Computed values

orthorhombic CrB, (100) surface plane, 7.2 Å thick film by r2SCAN+SOC (remark: doubtful: it includes the strain energy of another functional's geometry) -> surface energy per unit area 4.0 J/m^2
YLaS3 (P21/m) by HSE06 -> computed widest gap in the density of states around E_F 1.732 eV, computed electronic gap between occupied and empty levels 1.732 eV
SrRuPF (P4/nmm), (100) surface, 10.0 Å film by PBEsol -> work function φ 3.6 eV
ZnRhSr2 (R3m) by HSE12s -> DOS near E_F (about ±0.2 eV) 0.649 states/eV per atom, mean magnitude of the group velocity on the Fermi surface 4.983 10⁵ m/s
Mg2SiO4 (P-3m1), Co_Si, substituted fraction x = 1/6 by HSE06 -> computed electronic gap between occupied and empty levels 3.062 eV, net spin magnetisation per cell 5 μB, highest spin moment of any atom 3.196 μB
SbSeCl (R-3m), two-dimensional crystal, 3L by rVV10 -> directional harmonic mean hole mass ⟨1/m_h*⟩⁻¹ 1.707 m_e
vacancy-ordered double perovskite TiK2Cl6 (Fm-3m), (111) surface plane, 22.5 Å thick film by HISS -> IP 8.3 eV
RhTi2C (R-3m), S_C, substituted fraction x = 1/7 by r2SCAN -> a-axis lattice constant 3.032 angstrom, c lattice constant 19.66 angstrom, average distance from the dopant site to its 6 nearest neighbors 2.301 angstrom, atomic volume change ΔΩ/Ω_0 2.898 %
In6N3PAs2 (P3m1), Zn substituting for In (site 1 of 6), 1 in 18 by LDA (remark: doubtful: it includes the strain energy of another functional's geometry) -> energy of substitution -0.3 eV
FePt2 (I4/mmm), (001) surface, 22.6 Å film by MS-B86bl -> DOS near E_F (about ±0.2 eV) 0.653 states/eV per atom, spin polarization near the Fermi level -30.10 %, highest spin moment of any atom 3.191 μB
Pb3S2Se (Immm), (100) surface plane, 4.2 Å thick film by LAK -> conduction band minimum below the vacuum level 2.9 eV
AlGa3N3P (Pm), V_Ga[0] (site 1 of 3), 32-atom host supercell by r2SCAN (remark: doubtful: the moment doesn't fit the electron count, so bands are partly filled on this k-mesh) -> net spin magnetisation per cell 0.852 μB, highest spin moment of any atom 0.220 μB
A15 Mo3Ge (Pm-3n), neutral Mo vacancy, 32-atom cell by PBEsol -> DOS near E_F (about ±0.4 eV) 0.535 states/eV per atom
WTiO4 (Pnc2) by r2SCAN -> DOS near E_F (about ±0.4 eV) 0.651 states/eV per atom, mixing energy relative to WO2 and TiO2 in the Pbcn structure 112.5 meV/atom
BaAuAl6 (P4/mmm) by WC -> DOS near E_F (about ±0.4 eV) 0.262 states/eV per atom
Pd2HfSi2 (I4/mmm), (100) surface plane, 7.8 Å thick film by PBEsol -> work function φ 4.7 eV